Calculated properties

According to DFT-r2SCAN, hexagonal La₃Mg₃TlIn₂ [P6̄2m, #189] has a density of states at the Fermi level with spin-orbit coupling of 0.14 per eV per atom.
At the DFT-r2SCAN level, tetragonal YbCu₄Al₈ [I4/mmm, #139] shows a density of states at the Fermi level with spin-orbit coupling of 0.31 per eV per atom.
At the DFT-r2SCAN level, rhombohedral RuRhPt₂ [R3m, #160] shows a density of states at the Fermi level with spin-orbit coupling of 1.15 per eV per atom and a cohesive energy with SOC of 5.42 eV per atom.
At the DFT-r2SCAN level, triclinic PtAu₂In₄ [P1̄, #2] shows a density of states at the Fermi level with spin-orbit coupling of 0.38 per eV per atom.